{"compound": "Cs2MgO2", "space_group": "Ibam", "method": "r2SCAN meta-GGA", "ρ [g/cm3]": 4.63, "energy above the convex hull of competing phases [meV per atom]": 56, "cohesive energy [eV/atom]": 3.55}